Simulation summary

With DFT-PBEsol, we obtain for the Mn_Cd defect in cinnabar-type CdTe (16.7% Mn doping) a net magnetic moment of the simulation cell (spin only) of 4.991 μ_B and a largest single-site spin moment (m_max) of 4.235 μ_B.
With DFT-PBE, we obtain for the N_O defect (4-fold site) in Na₂Cu₂TeO₆ (space group C2/m) (substitution level 1/24) a net magnetic moment of the simulation cell (spin only) of 1 μ_B and a largest single-site spin moment (m_max) of 0.556 μ_B.
Calculations on Zn substituting for Al in In2AlP2As (space group P3m1) (under +1.5% of biaxial strain in the (0001) plane (on the ordered crystal's own axes), 1 in 4) with B3LYP (remark: doubtful) yield a net magnetic moment of the simulation cell (spin only) of 0.497 μ_B and a largest single-site spin moment (m_max) of 0.039 μ_B.
Calculations on the Au_Zn defect (site 2 of 2) in Zn₂HfSnO₆ (space group R3) (12.5% Au doping) with DFT-PBEsol (remark: doubtful) yield a net magnetic moment of the simulation cell (spin only) of 1 μ_B and a largest single-site spin moment (m_max) of 0.460 μ_B.
With DFT (LDA), we obtain for Al substituting for Si in GeSi2O6 (space group C2) (25% Al) a net magnetic moment of the simulation cell (spin only) of 1 μ_B and a largest single-site spin moment (m_max) of 0.278 μ_B.
Calculations on the Vac_N× defect in willemite-II Si₃N₄ (periodic cell with 28 atoms) with PBE+D3(BJ) yield a net magnetic moment of the simulation cell (spin only) of 1 μ_B and a largest single-site spin moment (m_max) of 0.045 μ_B.
With HSE03, we obtain for the Br_S defect in a sheet of GeS (substitution level 1/16) (remark: doubtful) a net magnetic moment of the simulation cell (spin only) of 1 μ_B.
Calculations on Ge substituting for Al (site 2 of 5) in Al5P4As (space group R3m) (6.67% Ge) with DFT-PBE (remark: doubtful) yield a net magnetic moment of the simulation cell (spin only) of 0.251 μ_B and a largest single-site spin moment (m_max) of 0.039 μ_B.
With DFT-PBE, we obtain for Al substituting for Ni in Ni2SiO4 (space group Fd-3m) (1 in 8) a net magnetic moment of the simulation cell (spin only) of 13 μ_B and a largest single-site spin moment (m_max) of 1.563 μ_B.
Calculations on the Ni_S× defect (site 2 of 2) in NiPS₃ (space group C2/m) (periodic cell with 30 atoms) with vdW-DF yield a net magnetic moment of the simulation cell (spin only) of 0.000 μ_B and a largest single-site spin moment (m_max) of 1.128 μ_B.
Calculations on the As_Se defect (site 1 of 3) in HfSnSSe₃ (space group P3m1) (substitution level 1/12) with PBE+D3(BJ) (remark: doubtful) yield a net magnetic moment of the simulation cell (spin only) of 0.197 μ_B and a largest single-site spin moment (m_max) of 0.027 μ_B.
Calculations on the Ga_Zn× defect in spinel ZnGa₂O₄ (space group Fd3̄m) (periodic cell with 28 atoms) with DFT (r2SCAN) (remark: doubtful) yield a net magnetic moment of the simulation cell (spin only) of 0.222 μ_B and a largest single-site spin moment (m_max) of 0.046 μ_B.
Calculations on the B_Ge defect in SnGeSiN₄ (space group P2₁/m) (16.7% B doping) with DFT-PBE (remark: doubtful: the moment doesn't fit the electron count, so bands are partly filled on this k-mesh) yield a net magnetic moment of the simulation cell (spin only) of 0.884 μ_B and a largest single-site spin moment (m_max) of 0.231 μ_B.
Calculations on the Vac_Ga× defect (4-fold site) in InGaO₃ (space group Cm) (periodic cell with 30 atoms) with r²SCAN+rVV10 yield a net magnetic moment of the simulation cell (spin only) of 3 μ_B and a largest single-site spin moment (m_max) of 0.679 μ_B.
Calculations on the Vac_As× defect (site 4 of 5) in Al₆PAs₅ (space group P3m1) (periodic cell with 48 atoms) with DFT-PBE (remark: doubtful: the moment doesn't fit the electron count, so bands are partly filled on this k-mesh) yield a net magnetic moment of the simulation cell (spin only) of 0.769 μ_B and a largest single-site spin moment (m_max) of 0.050 μ_B.
Calculations on Se substituting for N (site 4 of 6) in InAl2N3 (space group P3m1) (1 in 18) with DFT-PBEsol (remark: doubtful) yield a net magnetic moment of the simulation cell (spin only) of 0.092 μ_B and a largest single-site spin moment (m_max) of 0.004 μ_B.
Calculations on the Vac_Te× defect (next to 3 As) in Ge₂As₂Te₅ (space group P3̄m1) (periodic cell with 36 atoms) with r²SCAN+rVV10 (remark: doubtful: the moment doesn't fit the electron count, so bands are partly filled on this k-mesh) yield a net magnetic moment of the simulation cell (spin only) of 1.556 μ_B and a largest single-site spin moment (m_max) of 0.196 μ_B.
Calculations on the I_Se defect (next to 1 Bi and 2 Sb) in a sheet of BiSbSe₂Te (substitution level 1/8) with HSE03 (remark: doubtful) yield a net magnetic moment of the simulation cell (spin only) of 0.499 μ_B and a largest single-site spin moment (m_max) of 0.043 μ_B.
With PBE+U, we obtain for the Hᵢ× defect in HCrO₂ (space group Pm) (periodic cell with 32 atoms) a net magnetic moment of the simulation cell (spin only) of 1 μ_B and a largest single-site spin moment (m_max) of 3.569 μ_B.
With DFT (LDA), we obtain for Hg substituting for Na (site 1 of 2) in Na2H6SeSO10 (space group P1) (1 in 4) a net magnetic moment of the simulation cell (spin only) of 0.941 μ_B and a largest single-site spin moment (m_max) of 0.392 μ_B.
Calculations on the Ta_Hf defect (site 2 of 2) in ordered Hf₀.₇₅Zr₀.₂₅O₂ (space group P4̄m2) (substitution level 1/12) with DFT-PBEsol yield a net magnetic moment of the simulation cell (spin only) of 0.943 μ_B.
With rev-vdW-DF2, we obtain for the Cd_In defect (next to 1 Al and 3 Te) in InAlSeTe (space group P3m1) (substitution level 1/8) (remark: doubtful: the moment doesn't fit the electron count, so bands are partly filled on this k-mesh) a net magnetic moment of the simulation cell (spin only) of 0.556 μ_B and a largest single-site spin moment (m_max) of 0.094 μ_B.
With DFT (LDA), we obtain for the Vac_P× defect (site 2 of 2) in Li₈P₂BrCl (space group P2/m) (periodic cell with 24 atoms) (remark: doubtful: the moment doesn't fit the electron count, so bands are partly filled on this k-mesh) a net magnetic moment of the simulation cell (spin only) of 0.713 μ_B and a largest single-site spin moment (m_max) of 0.024 μ_B.
With PBEsol+D3, we obtain for the Vac_Sb× defect in BaSb₂O₆ (space group P3̄1m) (periodic cell with 27 atoms) a net magnetic moment of the simulation cell (spin only) of 5 μ_B and a largest single-site spin moment (m_max) of 0.416 μ_B.